DFT results

compound	symmetry	method	remark	CdS–ZnS mixing energy (F4̄3m endmembers as reference) [meV/atom]
cubic CdZn₃S₄	P4̄3m	B3LYP	doubtful: it includes the strain energy of another functional's geometry	16.18